RbAl(NH2)4 (P4/n) by r2SCAN+rVV10 shifted to the HSE06 gap => refractive index perpendicular to the c axis at 589 nm 1.67, n$_c$(589 nm) 1.65
RbNaPtCl6 (P312) by r2SCAN+rVV10 => m$_h$* (ab plane) 7.5 m_e, hole eff. mass (c direction) 4.7 m_e
Ga$_2$Ni$_4$YLa$_2$ (C2/m, No. 12) by r²SCAN => average volume of lanthanum atoms by Bader partitioning 22.6 Å³, average volume of yttrium atoms by Bader partitioning 17.0 Å³, average volume of nickel atoms by Bader partitioning 17.6 Å³, average volume of gallium atoms by Bader partitioning 18.8 Å³
Sn$_4$AuSe$_2$S (P2/m, No. 10) by r2SCAN+rVV10 => average volume of gold atoms by Bader partitioning 26.4 Å³, average volume of tin atoms by Bader partitioning 21.7 Å³, average volume of selenium atoms by Bader partitioning 28.4 Å³, average volume of sulfur atoms by Bader partitioning 25.1 Å³
Al$_7$GaN$_8$ (Cm, No. 8) by r²SCAN => stiffness coefficient c$_{11}$ 391 GPa, stiffness coefficient c$_{12}$ 103 GPa, stiffness coefficient c$_{13}$ 103 GPa, stiffness coefficient c$_{22}$ 401 GPa, stiffness coefficient c$_{23}$ 138 GPa, stiffness coefficient c$_{33}$ 402 GPa
FeCo2 (P2/m) by r²SCAN => magnetisation μ$_{0M}$ 2.29 T, Fermi-level spin polarization -63 %
YGeF$_7$ (P2$_1$, No. 4) by r²SCAN => theoretical min. direct gap 7.12 eV
ReAg$_3$Br$_7$ (Cm, No. 8) by r2SCAN+rVV10 => electron density-of-states effective mass 3.1 m_e, CB effective density of states at 300 K 1.4e+20 cm⁻³, energy separation to the next conduction band of the same spin 0.05 eV, hole effective mass 3.6 m_e, m*$_{DOS}$,h 5.0 m_e, effective density of states for holes at T = 300 K 2.8e+20 cm⁻³
Cs12NbIn6As9 (P-1) by r2SCAN+rVV10 => occupation n_5p per In atom 1.9, occupation n_4s per As atom 1.7, As 4s-band center vs. VBM (occupied states) -10.10 eV, occupation n_4p per As atom 4.1, As 4p-band center vs. VBM (occupied states) -1.89 eV
VBa$_2$O$_4$ (P2$_1$/c, No. 14) by r2SCAN+U shifted to the HSE06 gap => theoretical absorption onset relative to the band gap 0.03 eV, threshold energy for direct absorption of 10 per micrometer 5.84 eV, optical absorption coefficient for vertical transitions at a wavelength of 589 nm 0.00 per μm, ideal PCE at 0.5 μm absorber thickness (direct transitions only) 4.5 %
CrAg$_3$F$_6$ (R-3c, No. 167) by r2SCAN+U => average spin moment per Cr atom including induced moments 3 Bohr magnetons
Cu$_2$CaP$_2$ (P4/nmm, No. 129) by r²SCAN => mean interband ε″ (800–2500 nm) 15
MnFeO$_4$B (Pnma, No. 62) by r2SCAN+U => electron density-of-states effective mass 7.0 m_e, CB effective density of states at 300 K 4.6e+20 cm⁻³, energy separation to the next conduction band of the same spin 0.00 eV, spin splitting between the conduction band edges 2.58 eV, hole effective mass 1.6 m_e, m*$_{DOS}$,h 1.5 m_e
IrBa$_2$Rb$_2$O$_6$ (C2/m, No. 12) by r²SCAN => energy above hull (E$_{hull}$) 56 meV atom⁻¹, atomization energy per atom 4.51 eV/atom, mass density 5.38 g/cc, formation energy per atom including spin-orbit coupling -1.817 eV/atom
InTi$_2$Zr (P4/mmm, No. 123) by r²SCAN => bulk elastic modulus 97 GPa
YScPdZn (P4mm) by r²SCAN => Y 4d partial density of states at the Fermi level per eV per Y atom 0.78, Sc 3d partial density of states at the Fermi level per eV per Sc atom 0.78, Pd 4d partial density of states at the Fermi level per eV per Pd atom 0.15, Zn 3d partial density of states at the Fermi level per eV per Zn atom 0.014
La$_2$Cl$_5$ (P2$_1$/m, No. 11) by r2SCAN+rVV10 => spacing between the uppermost valence band and the next one of like spin 0.00 eV
Pt$_2$Ca$_2$Si (Fdd2, No. 43) by r²SCAN => volume-specific absorption cross-section σ$_{abs}$/V of a small sphere in H₂O (400–700 nm) 24 μm²/μm³, volume-specific absorption cross-section σ$_{abs}$/V of a small sphere in H₂O (700–1350 nm) 5.2 μm²/μm³
C$_{21}$H$_{14}$ClFO$_2$ (P-1, No. 2) by r2SCAN+rVV10 shifted to the HSE06 gap => refractive index at 589 nm for light polarized at 48° to b 1.65, real part of the refractive index at 589 nm with the electric field 34° off the a axis 1.87, index of refraction at 589 nm for light polarized 41° from the c-axis 2.36
Hf9InSn2 (P4/mmm) by r²SCAN => Hf 5d partial density of states at the Fermi level per eV per Hf atom 0.58, In 5s partial density of states at the Fermi level per eV per In atom 0.011, In 5p partial density of states at the Fermi level per eV per In atom 0.29, Sn 5s partial density of states at the Fermi level per eV per Sn atom 0.010, Sn 5p partial density of states at the Fermi level per eV per Sn atom 0.23
Ca2Au4SnGe3 (P-4m2) by r²SCAN => average Ca Bader charge 1.47 e, average Au Bader charge -0.90 e, average Sn Bader charge 0.44 e, average Ge Bader charge 0.07 e
C$_{30}$H$_{44}$P$_2$PtS$_2$ (P-1, No. 2) by r2SCAN+rVV10 => VB1–VB2 splitting 0.15 eV
BaAgAl (P21/c) by r²SCAN => electric field gradient V$_{zz}$ at Al 1.77 ×10²¹ V/m², EFG asymmetry (Al) 0.90, modulus of the aluminum nuclear quadrupole coupling e²Qq/h 6.26 MHz, highest nuclear quadrupole resonance frequency of aluminum 1.68 MHz
GaZn$_3$Sc$_4$ (R-3m, No. 166) by r²SCAN => average Sc Bader charge 1.43 e, average Zn Bader charge -1.35 e, average Ga Bader charge -1.70 e